Within PBE0-D3(BJ), the gas-phase reaction Fe(CO)4(py) → Fe(CO)3(py) + CO (py: pyridine) is found to have a length of the Fe-C bond to the dissociating ligand before dissociation of 1.787 angstrom, a total WMBO to the leaving ligand of 0.80, a compliance-based force constant of the bond that breaks of 278 N/m, a sum of Bader atomic charges over the leaving ligand in the reactant of -0.25 e and a non-ZPE-corrected dissociation energy to fragments in their unrelaxed geometries of 213 kJ mol⁻¹. Within PBE0-D3(BJ), the gas-phase reaction Fe(CO)4(NCMe) → Fe(CO)3(NCMe) + CO (NCMe: acetonitrile) is found to have a length of the Fe-C bond to the dissociating ligand before dissociation of 1.790 angstrom, a total WMBO to the leaving ligand of 0.79, a compliance-based force constant of the bond that breaks of 277 N/m, a sum of Bader atomic charges over the leaving ligand in the reactant of -0.22 e and a non-ZPE-corrected dissociation energy to fragments in their unrelaxed geometries of 214 kJ mol⁻¹.